First-principles data

Within PBE+U, FeMn3F8 in P2/m, monoclinic is found to have a calculated band gap of 2.97 eV.

Within PBE0@PBE, In8P7As in R3, rhombohedral (under uniaxial strain of -3.6% in the [0001] direction, other dimensions fixed) (remark: doubtful: the step to a band edge, which was taken from another method's bands, may not hold here) is found to have a calculated band gap of 0.42 eV.

Within HSE06@PBE, SnBaCs2Br2Cl4 in I4/mmm, tetragonal is found to have a calculated band gap of 4.05 eV.

vanadium(II) bromide in P-3m1, trigonal (at the lattice parameters of VI2) was studied in HSEsol, where its calculated band gap equals 3.69 eV.

When LiCl (Fm-3m) is measured, the band gap is 9.4 eV (NaCl structure). B1 lithium chloride was studied in PBE, where its calculated band gap equals 6.26 eV.

As measured, Sn3N4 (γ, spinel, Fd-3m) has a band gap of 1.55 eV. Within HSE06@PBE, Sn3N4 in P31c is found to have a calculated band gap of 1.17 eV.

Within LDA, Mo4S7Se in Cm, monoclinic (biaxial ε_∥ = -1.6%, (100) plane) is found to have a calculated band gap of 0.88 eV.

Within PBEsol+D3, GaIn3Se4 in P3m1, trigonal (biaxial ε_∥ = -2%, (0001) plane) is found to have a calculated band gap of 0.60 eV.